DFT results

compound, symmetry, system, method, remark, result
In2PSb, I-42d, -, PET-OMat-S (machine-learned potential), -, GH 24.53 GPa; polycrystalline Young's modulus (Hill) 62.48 GPa; elastic stiffness coefficient c11 68.31 GPa; elastic stiffness coefficient c12 34.98 GPa; elastic stiffness coefficient c13 35.49 GPa; elastic stiffness coefficient c33 65.38 GPa
Ti2Ru6B, "Fm-3m, no. 225", -, DFT-PBEsol, -, formation energy -0.29 eV atom⁻¹
Nb10C7, C2/m, "(110) surface, 9.7 Å film", DFT-HSE06, -, theoretical bandgap energy 0.00 eV
YPd2Au8, C2/m, "(100) surface, 14.4 Å film", MGGAC, -, work function Φ 4.66 eV
Al5NAs4, "Cm, no. 8", "neutral As-on-Al antisite (AsAl) (site 2 of 5), 50-atom supercell", DFT-PBEsol, doubtful, theoretical energy gap between occupied and unoccupied states 0.084 eV
Pt2Sn5, R-3m, "(10-11) surface, 11.7 Å film", DFT-PBEsol, -, surface energy 0.62 J m-2
PtTa2Se6, C2/m, "sheet, 2 layers", HSE06+D3(BJ), -, density of states within about 0.2 eV of the Fermi energy 0.140 states/eV per atom
LaRuSn, C2/m, "neutral Ru interstitial, 36-atom cell", DFT-r2SCAN, -, maximum displacement of a host atom from its unrelaxed position 0.376 angstrom